| formula | space group | theory | remark | result |
|---|---|---|---|---|
| cubic Na₃TeF | Pm3̄m | DFT-r2SCAN | - | distance to the next valence band 0.88 eV |
| orthorhombic ScZrP | Pnma | DFT-r2SCAN | - | formation energy -1.2 eV per atom |
| C3H6N4O5 | P21/c | r2SCAN+rVV10 shifted to the HSE06 gap | - | onset of direct absorption at 1 per μm 5.20 eV; theoretical onset above band gap 0.03 eV; onset of direct absorption at 10 per μm 5.29 eV; direct absorption at 589 nm 0.00 per μm; efficiency of an ideal solar cell 0.5 μm thick by direct absorption 0.0 % |
| orthorhombic Ni₄Pt₃ | Immm | DFT-r2SCAN | - | resistivity times mean free path along worst axis 9.47 ×10⁻¹⁶ Ω m²; spin polarisation of current 22 % |
| trigonal NaTl₃Mn₂Br₉ | P3̄m1 | r2SCAN+U+rVV10 | - | quadrupole coupling size (Mn) 2.71 MHz; highest NQR line (Mn) 0.813 MHz |
| trigonal K₂VS₂F | P3̄m1 | DFT-r2SCAN | - | electrons per atom (filled shells, K 3p) 6.0; band centre from the valence band top (filled shells, K 3p) -14.28 eV; electrons per atom (filled shells, V 3d) 3.4; band centre from the valence band top (filled shells, V 3d) -1.70 eV; electrons per atom (filled shells, S 3p) 4.9; band centre from the valence band top (filled shells, S 3p) -2.92 eV |
| tetragonal YIrP | I4₁md | DFT-r2SCAN | - | shear modulus 50.6 GPa; Young's modulus 137 GPa; Poisson ratio 0.35; density 9.26 g/cm³; hydrostatic bulk modulus 153 GPa; universal anisotropy index 0.20 |
| monoclinic Ca₂AlVO₅ | Cm | r2SCAN+U | - | largest spin moment within a sphere 1.45 μB; best other order less best altermagnet -13 meV per magnetic atom |
| tetragonal Sr₂Pd₃AuGa₄ | P4̄m2 | DFT-r2SCAN | metallic, and in good metals electrons carry most of the heat | bulk over shear modulus 4.32; longitudinal sound speed 3.75 km/s; transverse sound speed 1.58 km/s; mean sound speed 1.78 km/s; Debye temperature 194 K; minimum lattice thermal conductivity 0.52 W/(m K) |
| Pm6TeO12 | R-3 | DFT-r2SCAN | - | hole mass (in the ab plane) 2.9 m_e; hole mass (along c) 11 m_e |
| Sr2Cu2ZrS5 | C2/m | DFT-r2SCAN | - | mean electron effective mass 0.57 electron masses |
| tetragonal Ba₂Ag₅Ge₃ | P4̄m2 | DFT-r2SCAN | - | unscreened plasma energy of free electrons 3.57 eV; least unscreened plasma energy over polarisations 1.64 eV; lowest plasmon 9.84 eV; plasmonic quality −ε1/ε2 at 633 nm 0.09; sunlight absorbed by an opaque piece 41 %; daylight through a 10 nm film 25 % |
| monoclinic NaMgBO₃ | C2/c | DFT-HSE06 | - | theoretical least direct gap 5.66 eV; theoretical band gap with spin-orbit coupling 5.66 eV |
| monoclinic KAmW₂O₈ | C2/m | DFT-r2SCAN | - | net magnetic moment 0.0 μB per atom |
| orthorhombic Mg₅Cu₆Al | Immm | DFT-r2SCAN | - | unscreened plasma energy of free electrons 7.39 eV; least unscreened plasma energy over polarisations 7.02 eV; lowest plasmon 14.09 eV; plasmonic quality −ε1/ε2 at 633 nm 0.39; sunlight absorbed by an opaque piece 22 %; daylight through a 10 nm film 16 % |
| Yb2CoOsO6 | P-1 | r2SCAN+U | - | plasma frequency 0.41 eV; rms Fermi velocity 0.24 ×10⁵ m/s; resistivity times mean free path 81.6 ×10⁻¹⁶ Ω m²; lowest plasma frequency 0.17 eV; highest plasma frequency 0.65 eV; resistivity times mean free path along best axis 37.5 ×10⁻¹⁶ Ω m² |
| monoclinic Sc₂Ni₆Ga | C2/m | DFT-r2SCAN | - | bulk modulus 155 GPa |
| orthorhombic TaNb₂Ru₅ | Pbam | DFT-r2SCAN | metallic, and in good metals electrons carry most of the heat | bulk over shear modulus 2.37; longitudinal sound speed 5.90 km/s; transverse sound speed 3.06 km/s; mean sound speed 3.43 km/s; Debye temperature 412 K; minimum lattice thermal conductivity 1.1 W/(m K) |
| SrV2O6 | C2/m | DFT-r2SCAN | - | mean Bader basin volume (Sr) 17.1 Å³; mean Bader basin volume (V) 7.2 Å³; mean Bader basin volume (O) 17.4 Å³ |
| tetragonal Ba₄AgP | P4/mmm | DFT-r2SCAN | - | permittivity at 633 nm (ε1) 4.0; permittivity at 633 nm (ε2) 3.8 |
| Ba6IrO2 | C2/m | r2SCAN+rVV10 | - | elastic constant (C11) 18.4 GPa; elastic constant (C12) 4.3 GPa; elastic constant (C13) 9.0 GPa; elastic constant (C22) 30.5 GPa; elastic constant (C23) 7.9 GPa; elastic constant (C33) 28.5 GPa |
| orthorhombic Bi₃InSe₆ | Cmc2₁ | r2SCAN+rVV10 | - | elastic constant (C44) 11.7 GPa; elastic constant (C55) 15.1 GPa; elastic constant (C66) 11.0 GPa |
| monoclinic RbYCuBr₅ | C2/c | r2SCAN+rVV10 | - | hole mass (along b) 3.3 m_e; hole mass (at 2° from a) 5.8 m_e; hole mass (at 2° from the normal to the ab plane) 20 m_e |
| cubic CrFeCoSi | F4̄3m | DFT-r2SCAN | - | states at the Fermi level per eV per atom of its element (Cr 3d) 0.96; states at the Fermi level per eV per atom of its element (Fe 3d) 0.62; states at the Fermi level per eV per atom of its element (Co 3d) 0.085; states at the Fermi level per eV per atom of its element (Si 3p) 0.11 |
| Y3MgAu2 | P4/mmm | DFT-r2SCAN | metallic, and in good metals electrons carry most of the heat | bulk over shear modulus 2.38; longitudinal sound speed 3.59 km/s; transverse sound speed 1.86 km/s; mean sound speed 2.08 km/s; Debye temperature 213 K; minimum lattice thermal conductivity 0.48 W/(m K) |
| trigonal RbV(SO₄)₂ | P3̄ | r2SCAN+U | - | electrons per atom (filled shells, O 2p) 4.9; band centre from the valence band top (filled shells, O 2p) -4.22 eV |
| tetragonal Ta₆CrRh | I4/mmm | DFT-r2SCAN | - | colour CIELAB (L*) 81; colour CIELAB (a*) 2; colour CIELAB (b*) 4; colour CIELAB (C*) 4 |
| rhombohedral GeTa₃(PO₄)₆ | R3 | DFT-r2SCAN | - | electrons per atom (filled shells, Ge 4s) 0.6; band centre from the valence band top (filled shells, Ge 4s) -14.13 eV; electrons per atom (filled shells, Ge 4p) 0.8; band centre from the valence band top (filled shells, Ge 4p) -10.17 eV; electrons per atom (filled shells, Ta 5d) 2.2; band centre from the valence band top (filled shells, Ta 5d) -7.82 eV |
| orthorhombic LaCrOS₂ | Pnma | DFT-r2SCAN | - | effective density of valence states at 300 K 4.5e+19 per cm³; distance to the next valence band of its spin 0.00 eV; distance to the valence top of the other spin 0.07 eV |
| cubic Fe₃Ga | Pm3̄n | DFT-r2SCAN | - | electrons per atom (filled shells, Fe 3d) 6.8; band centre from the Fermi level (filled shells, Fe 3d) -2.56 eV; electrons per atom (filled shells, Ga 4s) 1.3; band centre from the Fermi level (filled shells, Ga 4s) -7.62 eV; electrons per atom (filled shells, Ga 4p) 2.8; band centre from the Fermi level (filled shells, Ga 4p) -3.72 eV |
| orthorhombic EuAtCl | Pnma | DFT-HSE06 | - | theoretical band gap 3.2 eV |
| orthorhombic Rb₂AgCrSe₄ | Fddd | r2SCAN+rVV10 | - | theoretical whole band gap of the insulating spin 1.68 eV |